| compound | symmetry | case | functional | remark | result |
|---|---|---|---|---|---|
| Ag8Cu | C2/m, no. 12 | - | PBEsol | - | mean density of states in a window of roughly ±0.2 eV centred on EF 0.264 states/eV per atom |
| hcp calcium metal | P6_3/mmc, no. 194 | - | HSE06 | - | mean density of states in a window of roughly ±0.2 eV centred on EF 0.953 states/eV per atom; avg. Fermi velocity vF 5.247 10⁵ m/s |
| (311)-oriented L12 TaCo3 surface | Pm-3m, no. 221 | 4.3 Å thick layer | HSE06 | - | mean density of states in a window of roughly ±0.2 eV centred on EF 0.280 states/eV per atom; spin polarization near the Fermi level 22.80 %; highest spin moment of any atom 1.987 Bohr magnetons |
| (100)-oriented Y3BiTe2 surface | C2/m, no. 12 | 12.3 Å thick layer | MS-B86bl | - | mean density of states in a window of roughly ±0.2 eV centred on EF 0.517 states/eV per atom |
| (10-10)-oriented U2Co3Si surface | P6_3/mmc, no. 194 | 8.7 Å thick layer | LDA | - | mean density of states in a window of roughly ±0.2 eV centred on EF 1.700 states/eV per atom; spin polarization near the Fermi level 14.03 %; highest spin moment of any atom 1.113 Bohr magnetons |
| MgLaNi2As2 | P-3m1 | (10-10) surface, 10.7 Å film | EV93 | - | mean density of states in a window of roughly ±0.2 eV centred on EF 0.577 states/eV per atom |
| HfZr2CN2 | I4/mmm, no. 139 | - | r²SCAN-L | - | mean density of states in a window of roughly ±0.2 eV centred on EF 0.266 states/eV per atom |
| (111)-oriented Co3Ni surface | Pm-3m, no. 221 | 8.0 Å thick layer | HSE06 | doubtful: the cells may be in different spin or electronic states, so their differences needn't come from the stated change | mean density of states in a window of roughly ±0.2 eV centred on EF 0.230 states/eV per atom; spin polarization near the Fermi level 7.74 %; highest spin moment of any atom 2.188 Bohr magnetons |
| Ti2Ge | I4/mmm | (001) surface, 14.3 Å film | r²SCAN+SOC | - | mean density of states in a window of roughly ±0.2 eV centred on EF 1.083 states/eV per atom |
| Co4PdAl5 | P4/mmm, no. 123 | - | LDA | - | mean density of states in a window of roughly ±0.2 eV centred on EF 0.387 states/eV per atom |
| Pd3ZnIn2 | P4/mmm, no. 123 | - | r2SCAN | - | mean density of states in a window of roughly ±0.2 eV centred on EF 0.334 states/eV per atom |
| (110)-oriented Ca5RhPd4 surface | P4/mmm, no. 123 | 5.0 Å thick layer | MVS | - | mean density of states in a window of roughly ±0.2 eV centred on EF 0.429 states/eV per atom |
| V3W2Mo3 | Immm, no. 71 | - | AM05 | - | mean density of states in a window of roughly ±0.2 eV centred on EF 0.547 states/eV per atom |
| (110)-oriented TiTaMo3 surface | Fmm2, no. 42 | 10.4 Å thick layer | r²SCAN+SOC | doubtful: the average over energy may be far from the value at the Fermi level itself, and can even change the other way | mean density of states in a window of roughly ±0.2 eV centred on EF 0.946 states/eV per atom |
| (101)-oriented IrPtSn4 surface | P4/mmm, no. 123 | 7.4 Å thick layer | PBEsol | - | mean density of states in a window of roughly ±0.2 eV centred on EF 0.378 states/eV per atom |
| (001)-oriented CaPdIn2 surface | Cmcm, no. 63 | 15.5 Å thick layer | HSE06 | - | mean density of states in a window of roughly ±0.2 eV centred on EF 0.466 states/eV per atom |
| (11-20)-oriented TiCrC surface | R3m, no. 160 | 8.9 Å thick layer | LDA | - | mean density of states in a window of roughly ±0.2 eV centred on EF 0.741 states/eV per atom |
| (10-11)-oriented RuRh surface | P-3m1, no. 164 | 9.0 Å thick layer | PBEsol | - | mean density of states in a window of roughly ±0.2 eV centred on EF 1.380 states/eV per atom |
| (111)-oriented L12 ZrPt3 surface | - | 4.6 Å thick layer | HSE06 | - | mean density of states in a window of roughly ±0.2 eV centred on EF 0.644 states/eV per atom |
| (100)-oriented CsNaSb surface | I4/mmm, no. 139 | 10.9 Å thick layer | r2SCAN | - | mean density of states in a window of roughly ±0.2 eV centred on EF 0.688 states/eV per atom |
| CrNi5 | P-62m, no. 189 | - | PBEsol | - | mean density of states in a window of roughly ±0.2 eV centred on EF 1.495 states/eV per atom; spin polarization near the Fermi level 0.18 %; Voigt–Reuss–Hill shear modulus 88.97 GPa; Young's modulus E in the Hill approximation 238.1 GPa; C11 395.0 GPa; C12 194.0 GPa |
| (110)-oriented Pd3Te surface | I-4, no. 82 | 14.4 Å thick layer | HSE06 | - | mean density of states in a window of roughly ±0.2 eV centred on EF 0.277 states/eV per atom |
| (110)-oriented CrCo5Al4 surface | P4/mmm, no. 123 | 4.0 Å thick layer | r2SCAN | doubtful | mean density of states in a window of roughly ±0.2 eV centred on EF 0.626 states/eV per atom; spin polarization near the Fermi level 20.47 %; highest spin moment of any atom 3.584 Bohr magnetons |
| MoPd2Au2 | P-3m1, no. 164 | - | HSE12s | - | mean density of states in a window of roughly ±0.2 eV centred on EF 0.625 states/eV per atom |